Relaxed structures from a DFT study of B on Si's site at the Si core of the 30° Shockley partial in SiC (F-43m)

They can include metastable forms and reference structures, such as a clean host or a free molecule. Learned potentials proposed many of the starting structures, and made any amorphous part.

The defect in the dipole's cell (BC288Si287, charge -1), relaxed in r2SCAN:
576
Lattice="16.4965 -15.1155 0.7512 15.6266 15.1155 -0.6638 0 0 12.3218" pbc="T T T"
C 9.608 7.231 -0.273
Si 20.345 5.343 -0.167
C 20.323 7.224 -0.173
Si 11.404 7.859 -0.189
Si 22.095 7.853 -0.228
C 11.423 9.751 -0.168
C 16.856 2.197 -0.055
Si 13.274 2.825 -0.091
Si 18.624 2.829 -0.08
C 13.223 4.711 -0.142
C 18.574 4.713 -0.125
Si 15.005 5.338 -0.122
C 14.987 7.224 -0.132
Si 16.768 7.85 -0.128
C 16.771 9.736 -0.103
Si 13.217 10.375 -0.107
Si 18.548 10.361 -0.123
C 18.568 12.247 -0.071
Si 11.669 0.3 0.041
Si 16.944 0.311 0.032
C 13.265 12.263 -0.036
Si 15.06 12.9 -0.017
C 9.975 -0.363 0.115
Si 9.989 -2.254 0.229
Si 20.648 -2.178 0.182
C 22.522 -5.328 0.317
C 24.318 -2.755 0.33
Si 8.254 -4.819 0.366
Si 24.315 -4.666 0.388
C 8.274 -2.997 0.361
C 6.464 -5.395 0.453
Si 4.705 -2.236 0.548
Si 26.124 -2.119 0.665
C 4.733 -0.338 0.659
Si 3.044 0.318 0.745
C 31.675 -0.321 0.845
Si 29.911 0.316 0.901
C 3.235 2.211 0.914
C 26.189 -0.233 0.991
Si 5.056 2.822 0.975
Si 26.487 2.854 1.149
C 5.098 4.715 1.058
C 26.535 4.745 1.172
Si 6.903 5.323 1.189
Si 8.708 7.88 1.24
C 7.368 -0.503 1.26
C 8.785 2.146 1.318
C 24.747 2.219 1.282
C 10.525 4.703 1.328
Si 23 5.376 1.287
C 22.985 7.249 1.294
Si 10.566 2.811 1.384
Si 21.28 2.841 1.401
C 15.904 4.711 1.427
C 21.236 4.728 1.364
Si 12.314 5.336 1.381
Si 17.68 5.338 1.416
C 12.304 7.227 1.365
C 17.658 7.223 1.407
Si 19.434 7.848 1.379
Si 14.092 7.854 1.405
C 14.105 9.743 1.432
C 19.431 9.73 1.399
Si 15.891 10.37 1.448
C 23.229 -0.235 1.511
C 14.182 2.195 1.473
C 19.518 2.206 1.464
Si 15.955 2.825 1.473
C 15.931 12.26 1.51
Si 17.717 12.894 1.497
C 12.527 -0.325 1.619
C 17.852 -0.316 1.582
Si 9.001 0.269 1.571
Si 14.283 0.31 1.583
Si 19.616 0.32 1.55
B 24.71 0.564 1.634
C 14.399 -12.902 1.694
Si 16.178 -12.273 1.673
C 16.23 -10.381 1.732
Si 18.016 -9.753 1.743
Si 16.222 -4.719 1.738
C 16.177 -2.833 1.688
Si 12.611 -2.211 1.706
Si 17.95 -2.2 1.683
Si 12.679 -9.751 1.782
C 12.688 -7.863 1.798
C 18.034 -7.861 1.765
Si 14.462 -7.235 1.766
Si 19.823 -7.231 1.8
C 14.447 -5.349 1.753
C 19.819 -5.337 1.781
Si 10.888 -4.738 1.816
Si 21.61 -4.691 1.828
C 10.856 -2.854 1.781
C 21.579 -2.797 1.762
Si 7.359 -2.305 1.841
Si 23.367 -2.096 1.783
C 23.416 -7.883 1.918
Si 9.136 -7.254 1.897
C 9.125 -5.382 1.909
C 25.22 -5.327 1.963
Si 5.577 -4.767 2.008
C 5.589 -2.894 2.037
Si 27.023 -4.713 2.108
Si 5.795 0.273 2.115
C 27.062 -2.825 2.183
Si 28.873 -2.206 2.262
C 2.185 -0.326 2.278
Si 0.434 0.315 2.327
C 29.006 -0.316 2.412
Si 27.238 0.323 2.475
C 5.988 2.154 2.505
C 27.379 2.222 2.65
Si 25.657 5.374 2.73
Si 7.816 2.746 2.78
Si 23.904 2.915 2.799
C 7.813 4.665 2.766
C 23.878 4.785 2.81
Si 9.607 5.324 2.841
C 9.608 7.23 2.808
C 22.161 2.23 2.942
C 13.22 4.707 2.939
Si 20.347 5.346 2.912
C 14.987 7.224 2.948
C 20.324 7.229 2.908
Si 11.403 7.86 2.891
Si 22.097 7.861 2.851
C 11.419 9.755 2.911
Si 22.254 0.338 3.016
C 11.483 2.184 2.967
C 16.858 2.198 3.024
Si 13.268 2.82 2.991
Si 18.624 2.83 2.998
C 18.575 4.715 2.955
Si 15.004 5.336 2.959
Si 16.77 7.852 2.952
C 16.777 9.74 2.977
Si 13.213 10.377 2.974
Si 18.558 10.366 2.957
C 13.256 12.267 3.046
C 18.599 12.258 3.008
C 15.195 -0.32 3.128
C 20.501 -0.304 3.113
Si 11.586 0.302 3.134
Si 16.952 0.312 3.108
Si 15.051 12.9 3.064
C 17.057 -12.904 3.202
Si 18.852 -12.275 3.213
C 13.513 -2.84 3.245
C 18.862 -2.828 3.248
Si 15.276 -2.205 3.216
C 9.791 -0.343 3.216
Si 13.518 -12.272 3.253
C 13.565 -10.378 3.305
C 18.905 -10.383 3.284
Si 15.342 -9.751 3.281
Si 20.7 -9.76 3.338
C 15.355 -7.861 3.302
Si 11.801 -7.241 3.35
Si 17.136 -7.233 3.302
C 11.787 -5.36 3.341
C 17.124 -5.345 3.287
Si 13.553 -4.725 3.294
Si 18.907 -4.714 3.303
Si 9.945 -2.221 3.314
Si 20.642 -2.183 3.26
C 10.032 -7.871 3.41
C 20.722 -7.862 3.355
Si 22.517 -7.232 3.43
C 22.525 -5.324 3.396
C 24.341 -2.749 3.409
C 6.456 -5.377 3.534
Si 8.219 -4.739 3.453
Si 24.321 -4.666 3.464
C 8.18 -2.819 3.452
Si 4.766 -2.244 3.624
Si 26.179 -2.175 3.726
C 4.945 -0.35 3.715
Si 3.142 0.303 3.807
Si 24.779 0.528 3.827
C 31.645 -0.321 3.929
C 26.408 -0.319 4.035
Si 29.887 0.317 3.98
C 3.259 2.198 3.988
Si 5.071 2.811 4.048
C 5.103 4.71 4.131
Si 26.53 2.894 4.215
C 24.783 2.327 4.327
C 26.55 4.768 4.251
Si 6.905 5.321 4.266
Si 8.708 7.878 4.32
C 8.751 2.127 4.417
C 10.518 4.693 4.411
C 21.234 4.729 4.445
Si 22.998 5.378 4.367
C 12.302 7.224 4.444
C 22.984 7.251 4.374
C 19.514 2.207 4.545
Si 10.552 2.797 4.472
Si 21.274 2.844 4.479
C 15.905 4.71 4.507
Si 12.311 5.332 4.462
Si 17.681 5.338 4.496
C 17.658 7.222 4.488
Si 19.434 7.847 4.46
Si 14.091 7.852 4.485
C 14.105 9.742 4.511
C 19.428 9.727 4.483
Si 15.891 10.37 4.526
C 23.215 -0.265 4.574
Si 14.287 0.309 4.644
Si 19.602 0.321 4.635
C 14.184 2.195 4.551
Si 15.956 2.825 4.552
C 15.933 12.26 4.583
Si 17.719 12.895 4.569
C 12.534 -0.328 4.667
C 17.844 -0.316 4.666
C 14.392 -12.902 4.774
Si 16.174 -12.272 4.753
C 16.227 -10.38 4.812
Si 18.013 -9.751 4.823
C 18.032 -7.86 4.846
Si 14.465 -7.232 4.848
C 14.448 -5.346 4.836
Si 16.222 -4.718 4.82
C 10.857 -2.859 4.836
C 16.175 -2.833 4.771
C 21.58 -2.805 4.841
Si 12.611 -2.213 4.773
Si 17.947 -2.2 4.765
Si 8.928 0.261 4.823
Si 12.69 -9.738 4.861
C 12.692 -7.855 4.88
Si 19.822 -7.232 4.881
C 19.817 -5.339 4.861
Si 10.889 -4.74 4.883
Si 21.609 -4.697 4.907
Si 23.373 -2.126 4.861
C 23.416 -7.884 4.997
Si 9.137 -7.255 4.957
C 9.126 -5.386 4.955
C 25.219 -5.329 5.044
Si 5.574 -4.772 5.101
Si 7.336 -2.298 5.103
Si 27.023 -4.721 5.196
C 5.577 -2.903 5.15
C 27.061 -2.832 5.281
C 2.197 -0.323 5.322
Si 28.872 -2.206 5.351
Si 0.441 0.315 5.382
Si 5.718 0.29 5.368
C 28.995 -0.313 5.517
Si 27.229 0.337 5.591
C 5.955 2.178 5.604
C 7.339 -0.49 5.682
C 27.374 2.23 5.73
C 7.807 4.673 5.848
Si 25.656 5.382 5.81
Si 7.796 2.761 5.872
Si 23.905 2.891 5.877
C 23.883 4.77 5.887
Si 9.604 5.325 5.922
C 9.608 7.23 5.888
Si 22.095 7.854 5.932
C 11.5 2.186 6.046
C 22.164 2.224 6.012
C 13.223 4.711 6.019
C 18.574 4.713 6.037
Si 15.005 5.338 6.04
Si 20.345 5.343 5.993
C 14.987 7.224 6.029
C 20.323 7.224 5.989
Si 11.404 7.857 5.972
Si 16.768 7.85 6.033
C 11.423 9.749 5.993
Si 18.548 10.361 6.039
Si 22.276 0.342 6.084
C 16.856 2.197 6.106
Si 13.274 2.826 6.07
Si 18.623 2.829 6.08
C 16.771 9.737 6.058
Si 13.218 10.374 6.054
C 18.567 12.247 6.091
C 13.266 12.263 6.124
Si 15.063 12.899 6.144
C 15.178 -0.319 6.211
C 20.511 -0.302 6.178
Si 11.669 0.3 6.202
Si 16.943 0.311 6.191
C 17.06 -12.904 6.276
Si 13.521 -12.27 6.335
Si 18.856 -12.276 6.288
C 13.503 -2.836 6.327
C 18.861 -2.829 6.326
Si 15.269 -2.204 6.297
Si 20.64 -2.184 6.336
C 9.975 -0.363 6.277
C 13.567 -10.377 6.386
C 18.906 -10.384 6.359
Si 15.344 -9.751 6.363
Si 20.702 -9.766 6.415
C 15.356 -7.861 6.383
C 20.722 -7.868 6.434
Si 11.798 -7.234 6.431
Si 17.136 -7.234 6.382
C 11.778 -5.352 6.423
C 17.124 -5.346 6.368
Si 13.548 -4.721 6.375
Si 18.906 -4.715 6.383
Si 9.989 -2.254 6.39
C 10.024 -7.855 6.491
Si 22.516 -7.238 6.51
C 22.521 -5.332 6.478
Si 8.254 -4.819 6.527
Si 24.316 -4.676 6.546
C 8.274 -2.996 6.521
C 24.323 -2.759 6.492
C 6.464 -5.395 6.614
Si 4.705 -2.236 6.709
Si 26.149 -2.17 6.813
C 4.733 -0.338 6.82
Si 3.043 0.318 6.906
C 31.678 -0.321 7.005
C 26.304 -0.286 7.116
Si 29.919 0.317 7.056
C 3.235 2.21 7.076
Si 5.056 2.821 7.136
C 5.097 4.714 7.219
Si 26.522 2.89 7.296
C 26.545 4.764 7.33
C 7.368 -0.503 7.421
C 24.752 2.346 7.413
Si 6.903 5.322 7.35
Si 23 5.379 7.445
Si 8.708 7.877 7.402
C 8.785 2.145 7.479
Si 10.566 2.811 7.546
C 10.525 4.702 7.49
C 21.238 4.726 7.525
Si 12.314 5.336 7.543
C 12.304 7.227 7.527
C 22.986 7.25 7.455
Si 19.435 7.848 7.54
C 23.089 -0.31 7.645
C 14.183 2.195 7.634
C 19.52 2.204 7.625
Si 15.956 2.825 7.635
Si 21.279 2.84 7.559
C 15.905 4.71 7.588
Si 17.681 5.338 7.578
C 17.659 7.223 7.569
Si 14.092 7.854 7.567
C 14.104 9.743 7.594
C 19.431 9.729 7.56
Si 15.89 10.37 7.609
C 17.85 -0.317 7.743
Si 9.001 0.269 7.732
Si 14.285 0.31 7.744
Si 19.61 0.319 7.709
Si 24.728 0.527 7.749
C 15.931 12.261 7.672
Si 17.716 12.894 7.659
Si 16.18 -12.274 7.833
C 16.176 -2.833 7.849
Si 17.948 -2.202 7.844
C 12.527 -0.325 7.781
C 14.399 -12.902 7.854
C 16.23 -10.382 7.892
Si 18.015 -9.755 7.904
Si 12.689 -9.74 7.941
C 18.032 -7.864 7.926
Si 14.465 -7.232 7.927
C 14.447 -5.347 7.914
C 19.812 -5.346 7.941
Si 16.222 -4.719 7.899
C 10.856 -2.853 7.942
C 21.558 -2.822 7.923
Si 12.612 -2.21 7.867
Si 23.337 -2.156 7.943
C 12.691 -7.857 7.958
Si 19.82 -7.237 7.961
Si 10.889 -4.737 7.977
Si 21.6 -4.709 7.989
Si 7.359 -2.306 8.002
C 23.415 -7.885 8.08
Si 9.137 -7.252 8.057
C 9.126 -5.381 8.07
C 25.22 -5.33 8.125
Si 5.577 -4.768 8.17
C 5.59 -2.894 8.198
Si 27.025 -4.722 8.274
Si 5.795 0.273 8.276
C 27.065 -2.832 8.35
Si 28.88 -2.214 8.426
C 2.184 -0.326 8.44
Si 0.433 0.315 8.491
C 29.027 -0.322 8.578
Si 27.291 0.322 8.668
C 5.987 2.154 8.666
C 27.377 2.224 8.807
Si 7.815 2.746 8.941
C 7.812 4.665 8.928
Si 25.662 5.38 8.894
Si 23.895 2.94 8.988
C 23.879 4.795 8.977
Si 9.606 5.323 9.002
C 9.608 7.23 8.97
Si 22.099 7.859 9.014
C 11.483 2.184 9.128
C 22.166 2.223 9.1
C 13.22 4.707 9.1
C 18.577 4.714 9.117
Si 15.004 5.336 9.12
Si 20.349 5.344 9.075
C 14.988 7.224 9.109
C 20.326 7.227 9.069
Si 11.402 7.86 9.054
Si 16.77 7.851 9.113
C 16.777 9.74 9.138
C 11.418 9.755 9.077
Si 13.213 10.376 9.138
Si 18.558 10.366 9.118
Si 22.232 0.329 9.203
C 16.86 2.198 9.186
Si 13.268 2.82 9.153
Si 18.627 2.829 9.162
C 13.255 12.266 9.211
C 18.599 12.258 9.169
Si 15.051 12.899 9.228
C 15.198 -0.32 9.29
C 20.491 -0.31 9.279
Si 11.587 0.302 9.295
Si 16.956 0.312 9.273
C 17.056 -12.904 9.364
Si 13.524 -12.268 9.415
Si 18.852 -12.275 9.375
C 18.904 -10.384 9.445
Si 15.344 -9.751 9.443
C 17.122 -5.346 9.448
C 13.514 -2.84 9.407
C 18.857 -2.832 9.409
Si 15.276 -2.205 9.378
Si 20.634 -2.193 9.425
C 9.791 -0.343 9.377
C 13.566 -10.377 9.465
Si 20.7 -9.762 9.5
C 15.355 -7.861 9.463
C 20.721 -7.865 9.516
Si 11.803 -7.238 9.511
Si 17.135 -7.234 9.463
C 11.787 -5.358 9.502
Si 13.554 -4.724 9.455
Si 18.904 -4.718 9.465
Si 9.945 -2.221 9.475
C 10.033 -7.868 9.571
Si 22.516 -7.236 9.592
C 22.522 -5.329 9.558
Si 8.219 -4.74 9.614
Si 24.319 -4.673 9.628
C 8.18 -2.82 9.614
C 24.33 -2.75 9.569
C 6.457 -5.379 9.696
Si 4.766 -2.244 9.785
Si 26.178 -2.181 9.896
C 4.945 -0.35 9.876
Si 3.142 0.303 9.969
C 31.645 -0.321 10.095
Si 24.775 0.523 10.116
C 3.259 2.198 10.149
C 26.417 -0.318 10.209
Si 29.888 0.317 10.158
Si 5.071 2.811 10.209
C 5.103 4.71 10.292
Si 26.535 2.895 10.388
C 26.55 4.767 10.413
Si 6.905 5.322 10.427
C 24.782 2.335 10.503
Si 23.001 5.374 10.543
C 22.986 7.247 10.539
Si 8.708 7.88 10.482
C 8.751 2.127 10.578
Si 10.552 2.797 10.633
C 10.518 4.693 10.573
C 21.237 4.726 10.607
Si 12.311 5.331 10.623
C 12.302 7.223 10.606
C 17.658 7.222 10.649
Si 19.434 7.846 10.621
Si 14.092 7.852 10.646
C 19.428 9.727 10.644
C 14.185 2.195 10.711
C 19.519 2.205 10.708
Si 15.957 2.825 10.713
Si 21.28 2.84 10.65
C 15.905 4.71 10.667
Si 17.681 5.337 10.657
C 14.105 9.741 10.672
Si 15.891 10.37 10.688
C 15.933 12.26 10.745
Si 17.719 12.895 10.73
C 12.534 -0.328 10.828
C 17.85 -0.316 10.833
C 23.202 -0.272 10.752
Si 14.288 0.309 10.806
Si 19.612 0.32 10.811
C 14.389 -12.902 10.938
Si 16.173 -12.272 10.916
C 16.176 -2.833 10.932
Si 12.612 -2.213 10.935
Si 17.948 -2.201 10.929
C 16.227 -10.381 10.974
Si 18.013 -9.751 10.985
Si 12.691 -9.738 11.024
C 12.693 -7.856 11.042
C 18.032 -7.86 11.007
Si 14.465 -7.232 11.009
Si 19.821 -7.232 11.042
C 14.448 -5.346 10.997
C 19.816 -5.34 11.022
Si 10.889 -4.741 11.045
Si 16.222 -4.718 10.982
C 10.857 -2.859 10.997
C 21.576 -2.808 11.002
Si 23.368 -2.134 11.036
Si 8.928 0.261 10.984
Si 9.137 -7.257 11.121
C 9.127 -5.387 11.116
Si 21.607 -4.699 11.07
C 23.416 -7.884 11.159
C 25.217 -5.327 11.207
Si 5.574 -4.772 11.262
C 5.577 -2.903 11.311
Si 7.336 -2.298 11.264
Si 27.019 -4.713 11.363
C 27.052 -2.822 11.452
Si 28.864 -2.202 11.518
C 2.198 -0.323 11.484
Si 0.442 0.315 11.547
Si 5.719 0.29 11.529
C 28.979 -0.311 11.69
C 7.339 -0.49 11.843
Si 27.195 0.336 11.804
C 5.955 2.178 11.765
C 27.37 2.229 11.898
Si 7.796 2.761 12.032
C 7.807 4.674 12.009
Si 25.655 5.374 11.978
Si 23.917 2.86 12.089
C 23.888 4.753 12.061
Si 9.604 5.326 12.083
C 11.5 2.186 12.206
C 22.165 2.224 12.179
Si 22.322 0.345 12.301
C 17.06 -12.904 12.438
Si 18.856 -12.276 12.449
C 15.179 -0.319 12.372
C 20.537 -0.299 12.355
Si 13.515 -12.272 12.502
C 13.565 -10.379 12.548
C 18.906 -10.384 12.52
Si 15.342 -9.751 12.525
C 15.356 -7.862 12.544
Si 17.137 -7.233 12.544
C 17.125 -5.344 12.529
Si 13.548 -4.722 12.536
Si 18.909 -4.712 12.545
C 13.503 -2.836 12.488
C 18.866 -2.826 12.489
Si 15.269 -2.205 12.458
Si 20.702 -9.764 12.576
C 20.722 -7.866 12.595
Si 11.797 -7.237 12.593
C 11.778 -5.353 12.584
C 10.024 -7.86 12.653
Si 22.516 -7.234 12.672
